DFT results

We ran DFT-r2SCAN on an In atom (neighbours O at 2.08, 2.11, 2.12 and 2.18 Å; nearest metal Zn at 2.96 Å; 2.19 Å from the defect) with the most spin in its sphere at an O vacancy holding one H (charge 0; as H on metal; the missing O was bonded to 1 In, 1 Ga and 1 Zn; nearest metals Zn at 1.9 Å, Ga at 1.9 Å, In at 2.2 Å, Ga at 3.3 Å and Ga at 3.8 Å) in amorphous multicomponent oxide with In, Ga and Zn cations in a mole ratio of 3:2:1 (remark: not checked against measurements; a learned potential made the glass; this method's Ga and In couplings were 30 to 70% too small in two measured radicals; the isotropic part lacks core polarization; this form is never the stable one in HSE06) and found that its a<sub>iso</sub>(¹¹⁵In) is 2167 MHz, its weakest principal hyperfine coupling to the indium-115 nucleus is 2103 MHz, its A<sub>mid</sub>(¹¹⁵In) (hyperfine principal value of intermediate magnitude) is 2108 MHz and its ¹¹⁵In HFCC (largest-magnitude principal component) is 2290 MHz.

When P in place of one Ti atom 5.1 Å below the Si/Ti-terminated Ti5Si3(0001) surface (P relaxes off the site) is calculated with rev-vdW-DF2 (remark: this method missed its lab check on pure metals), the P-on-Ti defect formation energy E<sub>f</sub> (chemical potentials: gas-phase PH<sub>3</sub> − 3/2 H<sub>2</sub> for P, elemental solid for Ti) is 0.78 eV.